Computed values

| compound | space group | theory | ε_1 at 633 nm | optical dielectric constant (imaginary part, 633 nm) |
|---|---|---|---|---|
| YCuGa2Al | I-4m2 | r²SCAN | -1.3 | 22 |
| La2IrSi3 | P6/mmm | r²SCAN | 5.5 | 22 |
| In3IrLa3Si2 | P-62m, hexagonal | r²SCAN | 5.8 | 25 |
| Zn3Pd2Ni | P4/mmm, tetragonal | r²SCAN | -6.7 | 12 |
| Ru3HoB2 | P6/mmm, hexagonal | r²SCAN | -4.8 | 16 |
| Sc2ZrIr3 | Cmmm | r²SCAN | -3.6 | 16 |
| Rh6HfGe3P | P-6m2, hexagonal | r²SCAN | 8.0 | 23 |
| IrVTaTi | F-43m, cubic | r²SCAN | 4.0 | 33 |
| Sc4TiCo5 | P4/mmm | r²SCAN | 11 | 17 |
| Sc2Rh5AgB2 | P4/mbm | r²SCAN | -2.5 | 24 |
| Pt4ScLa2Ge3 | P-4m2, tetragonal | r²SCAN | 3.8 | 12 |
| Ta3Nb4Au | Pmmm | r²SCAN | -7.6 | 21 |